formula; system; theory; remark; result
underdense amorphous InGaZnO4 of density 5.53 g/cm³; "O atom (bonded to 1 Ga and 2 Zn; 2.51 Å from the defect) at an O vacancy (charge +2; the missing O was bonded to 1 In, 1 Ga and 1 Zn; nearest metals Ga at 1.8 Å, Zn at 1.8 Å, In at 2.2 Å, Zn at 2.8 Å and Zn at 3.3 Å)"; HSE06 on r2SCAN geometries; "such values missed their lab check; a learned potential made the glass"; nuclear quadrupole coupling constant C_Q of ¹⁷O 5.68 MHz
Ge; substitutional Co impurity, spin-polarized, total moment 1 μB at charge state 0 and 2 μB at charge state -1; r2SCAN; "may be a broken-symmetry spin state; depends on the cell's size; the carrier changes its orbital on the way; such barriers missed their lab check, and real ones can be far lower"; "Eb (Marcus), electron capture, q = 0 0.68 eV; Marcus barrier height for hole trapping at the defect with charge -1 0.18 eV"
Cu adsorbed on free-standing single-layer InSe; -; rev-vdW-DF2; "the same atoms are lower as another defect; such values missed their lab check"; "(1+/0) defect level above the top of the valence band 1.28 eV; (1+/0) defect level below the bottom of the conduction band 0.19 eV; vacuum-referenced (+1/0) charge transition level -4.88 eV; (0/1-) defect level above the top of the valence band 1.44 eV; (0/1-) defect level below the bottom of the conduction band 0.02 eV; vacuum-referenced (0/-1) charge transition level -4.72 eV"
amorphous In-Ga-Zn-O (In:Ga:Zn = 4:2:3); "O atom (bonded to 1 In, 1 Ga and 1 Zn; 3.19 Å from the defect) at an O vacancy holding one H (charge +1; as H on metal; the missing O was bonded to 2 In and 1 Zn; nearest metals In at 2.0 Å, Zn at 2.1 Å, In at 2.1 Å, Ga at 3.5 Å and In at 3.5 Å)"; r2SCAN; "such values missed their lab check; a learned potential made the glass"; "nuclear quadrupole coupling constant C_Q of ¹⁷O 4.17 MHz; EFG asymmetry parameter η 0.85"
reaction MgI2(g) → MgI(g) + I(g); -; B2GP-PLYP-D3(BJ)//ωB97X-D3(BJ); not checked against measurements; energy required to break the bond at T = 0 K 3.33 eV
gas-phase reaction InMe2(hmds) → InMe2 + hmds; hmds: bis(trimethylsilyl)amido; ωB97M(2)//PBE0-D3(BJ); not checked against measurements; bond-breaking enthalpy at 298 K 359.7 kJ mol⁻¹
the gas-phase dissociative electron attachment e⁻ + Zn(EtCp)2 → Zn(EtCp) + EtCp⁻; -; PBE0-D3(BJ)//ωB97X-D3(BJ); not checked against measurements; Eth (thermochemical, 0 K) 0.86 eV
amorphous SiO2 with one OH group to six Si (modelled as Si36O75H6); one CO molecule; r2SCAN on r2SCAN+rVV10 geometries; "not checked against measurements; the glass is a bond-switching model"; solution energy at the most stable site (relative to the free gas, negative if bound, median of 5 cells) -0.11 eV